DFT results

Within LDA (VWN), SiTe (Cmc21) (-2% biaxial strain in the (010) plane) is found to have a theoretical electronic band gap of 0.19 eV. Experiment gives unstrained SiTe (amorphous) an optical gap of 1.24 eV (mobility edge to mobility edge transition, pump-probe reflectivity).
TlCdRhCl$_6$ (P312) (under biaxial strain of +1% in the (10-10) plane) was studied in DFT (r2SCAN), where its theoretical electronic band gap equals 1.98 eV.
In$_4$AsSb$_3$ (Pmm2) was studied in hybrid DFT (HSE06), where its theoretical electronic band gap equals 0.21 eV.
MgLu$_2$RhO$_6$ (R-3) was studied in hybrid DFT (HSE06) (remark: doubtful), where its theoretical electronic band gap equals 1.60 eV.